Calculated properties

low-density a-InGaZnO4 (ρ = 5.24 g/cm³), In atom (bonded to 5 O at 2.09 to 2.21 Å), melt-quench model no. 5, without defects; DFT-r2SCAN (remark: such values missed their lab check, which had only other elements; a learned potential made the glass); quadrupole coupling constant C_Q of ¹¹⁵In 184 MHz; asymmetry ηQ of the quadrupole coupling tensor 0.76
amorphous In-Zn oxide (In:Zn = 2:1), In atom (bonded to 6 O; 2.26 Å from the defect) at an O vacancy (charge +2; the missing O was bonded to 3 In and 1 Zn; nearest metals Zn at 1.9 Å, In at 2.3 Å, In at 2.6 Å, In at 2.7 Å and In at 3.2 Å); DFT-r2SCAN (remark: such values missed their lab check, which had only other elements; a learned potential made the glass); quadrupole coupling constant C_Q of ¹¹⁵In 252 MHz; asymmetry ηQ of the quadrupole coupling tensor 0.58